Computed values

SiO2 on Si3N4, added Se atom (bonded to 2 Si at 2.09 to 2.24 Å with an angle of 96°; 4.2 Å into the amorphous Si3N4 from the interface) at an N dangling bond (backed by two Si) with Se in place of the N (charge 0; 4.2 Å into the amorphous Si3N4 from the interface) in a stack; HSE (remark: one small model of the interface); q_IAO(Se) in the ground state -0.21 e